Simulation summary

We ran HSE06 on r2SCAN geometries on a Zn atom (bonded to 4 O; 3.87 Å from the defect) at an O vacancy (charge 0; the missing O was bonded to 1 In, 2 Ga and 1 Zn; nearest metals In at 1.2 Å, Ga at 1.7 Å, Ga at 2.3 Å, Zn at 2.6 Å and In at 3.6 Å) in a-InGaZnO4 model prepared by cooling at 270 K/ps (remark: such values missed their lab check; a learned potential made the glass) and found that its ⁶⁷Zn quadrupolar coupling constant C_Q is 30.8 MHz.